face-centered cubic nickel(111) surface, 16.0 Å film; DFT (PBE); density of states within about 0.2 eV of the Fermi level: 1.677 states/eV per atom; spin polarisation near the Fermi level: -80.02 %; largest spin moment on one atom: 0.724 μB
FeB-type zirconium monosilicide(001) surface, 7.9 Å film; LDA (VWN); density of states within about 0.2 eV of the Fermi level: 0.918 states/eV per atom
WMoSi4 in Cmmm, (100) surface, 11.4 Å film; optB88-vdW; density of states within about 0.2 eV of the Fermi level: 0.474 states/eV per atom
bcc molybdenum(110) surface, 11.2 Å film; r2SCAN meta-GGA; density of states within about 0.2 eV of the Fermi level: 0.743 states/eV per atom